DFT results

Zn(C2H5) adsorbed on Ni(111) by rev-vdW-DF2 → shortest Zn–Ni bond length between adsorbate and surface 2.47 Å, intra-adsorbate Zn–C bond length 1.97 Å, intra-adsorbate C–H bond length 1.10 Å, intra-adsorbate C–C bond length 1.53 Å